* V_O with added H near the a-SiO₂/a-InGaZnO₄ interface, d_int = 3.3 Å (in a-InGaZnO₄, from interface #1): HSE06 (remark: one site in one model; includes a wider rearrangement of the stack; a lower structure may be missing; the passivant doesn't stay bonded at the defect; its depth differs with its charge; not checked against measurements) binding energy (positive if bound) relative to interstitial H 6.0 Å into the amorphous InGaZnO4 (Fermi level at the VBM of amorphous InGaZnO4) -0.39 eV, binding energy (positive if bound) relative to interstitial H 6.0 Å into the amorphous InGaZnO4 (Fermi level at mid-gap of amorphous InGaZnO4) -0.39 eV, binding energy (positive if bound) relative to interstitial H 6.0 Å into the amorphous InGaZnO4 (Fermi level at the CBM of amorphous InGaZnO4) -0.39 eV